compound & case & method & remark & result \\
\hline
wet chemical oxidation of the Si-Si bond in silicon (cluster model SiH(SiH3)2-SiH3) by aqueous HO2⁻ & stepwise oxidation mechanism, 6 additional explicit waters, etchant concentration 1 mol/L & ωB97M-V/SMD//B3LYP-D4 & this method missed its lab check & electronic energy of the pre-reaction complex with respect to the separated reactants -33.7 kJ mol⁻¹; electronic energy of the first transition state (Si-O bond formation) relative to the separated reactants -29.9 kJ mol⁻¹; E(Int) − E(separated reactants), bond intact -44.4 kJ mol⁻¹; electronic energy of the second transition state relative to the separated reactants (2 Si-O bonds form, Si-Si breaks and O-O breaks) -0.7 kJ/mol; product complex (PC) electronic energy relative to infinitely separated reactants -534.2 kJ mol⁻¹ \\
aqueous cleavage of the Si-H bond in SiH(NH2)2-H (cluster model of H-rich nitride or polysilazane) by HF2⁻ & 3 additional explicit H₂O, etchant at 1 mol L⁻¹, associative reaction path & ωB97M-V/SMD//B3LYP-D4 & this method missed its lab check & electronic energy of the pre-reaction complex with respect to the separated reactants -38.9 kJ mol⁻¹; electronic energy of the first transition state (Si-F bond formation) relative to the separated reactants -30.2 kJ mol⁻¹; ΔE_el (separated reactants → INT1 adduct) -102.8 kJ mol⁻¹; electronic energy of the second transition state relative to the separated reactants (Si-O forms and 2 H transfers) -27.5 kJ/mol; INT2 (adduct) electronic energy relative to infinitely separated reactants -125.5 kJ mol⁻¹; ΔE_el of the Si–H bond-breaking transition state TS3 vs. separated reactants -31.6 kJ mol⁻¹ \\
breaking of the Ti-O bond in a cluster model of TiO2, Ti(OH)3-OTi(OH)3, on reaction with H3PO4 in the aqueous phase & pathway with the entering group first bound to the metal, at 1 M etchant with 2 more explicit waters & ωB97M-V/SMD//B3LYP-D4 & this method missed its lab check; includes the metal's uptake of water; the metal may hold too few waters; forms with a further bridge, which can be much lower, were left out & electronic energy of the pre-reaction complex with respect to the separated reactants -91.8 kJ mol⁻¹; electronic energy of the first transition state (Ti-O bond formation) relative to the separated reactants -91.7 kJ mol⁻¹; electronic energy, with respect to the isolated reactants, of the intermediate with the bond unbroken and a new group other than H2O bound to the metal centre -123.7 kJ mol⁻¹; TS2 electronic energy (Ti-O bond breaks, vs. free reactants) -61.1 kJ mol⁻¹; product complex (PC) electronic energy relative to infinitely separated reactants -89.1 kJ mol⁻¹ \\
Ge–Si scission in SiGe by F⁻(aq) with NH4⁺(aq) (cluster model: Ge(SiH3)2(OH)-SiH3) & reactants plus 3 explicit H2O, preformed etchant complex conc. 1 M, direct non-adduct route & ωB97M-V/SMD//B3LYP-D4 & this method missed its lab check & electronic energy of the pre-reaction complex with respect to the separated reactants -37.4 kJ mol⁻¹; electronic energy of the intermediate (bond cleaved, new group on the center) relative to the separated reactants 79.5 kJ mol⁻¹; ΔE(TS2, H transfer) relative to separated reactants 94.3 kJ mol⁻¹; product complex (PC) electronic energy relative to infinitely separated reactants -34.7 kJ mol⁻¹ \\
the aqueous cleavage of the Si-N bond of Si(NH2)F2-N(SiH3)2 (a cluster model of silicon nitride) by OH⁻ with N(CH3)4⁺ & 3 further explicit waters, etchant at 1 mol/L, its parts already together, associative path & ωB97M-V/SMD//B3LYP-D4 & this method missed its lab check & electronic energy of the pre-reaction complex with respect to the separated reactants -33.3 kJ mol⁻¹; relative electronic energy of TS1 (Si–O formation and H transfer, separated reactants set to zero) -26.8 kJ mol⁻¹; ΔE_el (separated reactants → INT1 adduct) -140.5 kJ mol⁻¹; electronic energy of the second transition state relative to the separated reactants (Si-O forms and 2 H transfers) -72.3 kJ/mol; INT2 (adduct) electronic energy relative to infinitely separated reactants -148.1 kJ mol⁻¹; E_elec(TS3, H transfer) − ΣE_elec(isolated reactants) -86.4 kJ mol⁻¹ \\
Si–N bond-breaking step in the wet etching of SiCN (modeled by the Si(CH3)3-NHSiH3 cluster) by aqueous HO2⁻ with retention of the etchant's O–O bond & with 3 extra water molecules treated explicitly, 1 mol L⁻¹ etchant, direct pathway involving no adduct & ωB97M-V/SMD//B3LYP-D4 & this method missed its lab check & electronic energy of the pre-reaction complex with respect to the separated reactants -36.3 kJ mol⁻¹; transition-state electronic energy relative to separated reactants, Si-O bond making, Si-N scission and H transfer 24.7 kJ mol⁻¹; product complex (PC) electronic energy relative to infinitely separated reactants -61.9 kJ mol⁻¹ \\
the aqueous oxidation of the Ge-Ge bond of Ge(OH)F2-GeH3 (a cluster model of germanium) by H2O2 & 3 further explicit waters, etchant at 1 mol/L, multistep oxidation & ωB97M-V/SMD//B3LYP-D4 & this method missed its lab check & electronic energy of the pre-reaction complex with respect to the separated reactants -34.0 kJ mol⁻¹; electronic energy of the first transition state relative to the separated reactants (Ge-O forms, Ge-Ge breaks and 2 H transfers) 23.5 kJ/mol; electronic energy of the first intermediate relative to the separated reactants (with the bond broken and nothing in its place) -29.0 kJ/mol; ΔE(TS2, H transfer) relative to separated reactants -29.9 kJ mol⁻¹; electronic energy of the second intermediate relative to the separated reactants (with the bond broken and nothing in its place) -34.4 kJ/mol; electronic energy of the third transition state relative to the separated reactants (Ge-O forms, O-O breaks and 3 H transfers) 70.2 kJ/mol \\
the aqueous cleavage of the Si-N bond of Si(OH)3-NHSi(CH3)3 (a cluster model of SiCN) by HF with H3O⁺ & 3 further explicit waters, etchant at 1 mol/L, its parts already together, associative path & ωB97M-V/SMD//B3LYP-D4 & this method missed its lab check & electronic energy of the pre-reaction complex with respect to the separated reactants -85.3 kJ mol⁻¹; electronic energy of the first transition state (Si-F bond formation) relative to the separated reactants -65.8 kJ mol⁻¹; electronic energy of the intermediate adduct with respect to the isolated reactants -124.7 kJ mol⁻¹; TS2 electronic energy (Si-N bond breaks, vs. free reactants) -89.0 kJ mol⁻¹; product complex (PC) electronic energy relative to infinitely separated reactants -171.0 kJ mol⁻¹ \\
aqueous oxidation of the Si-Si bond of SiF3-SiH2BH3⁻ (a cluster model of boron-doped silicon) by peracetic acid & stepwise oxidation mechanism, 3 additional explicit waters, etchant concentration 1 mol/L & ωB97M-V/SMD//B3LYP-D4 & this method missed its lab check & electronic energy of the pre-reaction complex with respect to the separated reactants -30.0 kJ mol⁻¹; relative electronic energy of TS1 (Si–O formation and H transfer, separated reactants set to zero) -3.3 kJ mol⁻¹; electronic energy of the intermediate adduct with respect to the isolated reactants -11.0 kJ mol⁻¹; TS2 electronic energy relative to the reactant asymptote, concerted Si-O formation, Si-Si and O-O cleavage with H transfer 11.7 kJ mol⁻¹; product complex (PC) electronic energy relative to infinitely separated reactants -567.9 kJ mol⁻¹ \\
the aqueous cleavage of the Si-C bond of Si(OH)2F-CH2SiH3 (a cluster model of SiC or SiCO) by two HF & 3 further explicit waters, etchant at 1 mol/L, its parts already together, associative path & ωB97M-V/SMD//B3LYP-D4 & this method missed its lab check & electronic energy of the pre-reaction complex with respect to the separated reactants -38.3 kJ mol⁻¹; electronic energy of the first transition state (Si-F bond formation) relative to the separated reactants -17.6 kJ mol⁻¹; ΔE_el (separated reactants → INT1 adduct) -38.9 kJ mol⁻¹; electronic energy of the second transition state relative to the separated reactants (Si-F forms and 3 H transfers) 24.9 kJ/mol; INT2 (adduct) electronic energy relative to infinitely separated reactants -55.9 kJ mol⁻¹; electronic energy change from the separated reactants to the third transition state, in which the Si–C bond is cleaved and H is transferred 71.7 kJ mol⁻¹ \\
the aqueous cleavage of the Si-Ge bond of SiH2(GeH3)-GeH3 (a cluster model of SiGe) by OH⁻ & no further explicit waters, etchant at 1 mol/L, associative path & ωB97M-V/SMD//B3LYP-D4 & this method missed its lab check; with so few waters the separated reactants lie too high, so the etchant seems too reactive & electronic energy of the pre-reaction complex with respect to the separated reactants -8.4 kJ mol⁻¹; electronic energy of the first transition state (Si-O bond formation) relative to the separated reactants -4.4 kJ mol⁻¹; ΔE_el (separated reactants → INT1 adduct) -49.3 kJ mol⁻¹; TS2 electronic energy (Si-Ge bond breaks, vs. free reactants) -46.8 kJ mol⁻¹; ΔE_elec of INT2 (bond broken, new group on the center) vs. separated reactants -77.2 kJ mol⁻¹; E_elec(TS3, H transfer) − ΣE_elec(isolated reactants) -43.5 kJ mol⁻¹ \\
aqueous cleavage of the Ge-Ge bond of Ge(OH)-Ge at a corner of a ten-atom cage cut from germanium and capped with H, as on a (111) face (a cluster model of germanium) by water & neat H₂O, associative path, 3 added explicit H₂O & ωB97M-V/SMD//B3LYP-D4 & this method missed its lab check & electronic energy of the pre-reaction complex with respect to the separated reactants -39.5 kJ mol⁻¹; electronic energy of the first transition state (Ge–O bond formation with 2 hydrogen transfers) with respect to the isolated reactants 93.2 kJ mol⁻¹; ΔE_el (separated reactants → INT1 adduct) 89.6 kJ mol⁻¹; ΔE_elec of INT2 (bond broken, new group on the center) vs. separated reactants 92.8 kJ mol⁻¹; E_elec(TS3, H transfer) − ΣE_elec(isolated reactants) 95.5 kJ mol⁻¹; electronic energy of the third intermediate, bond-cleaved species carrying a new group on the central atom, measured from the separated reactants 92.0 kJ mol⁻¹ \\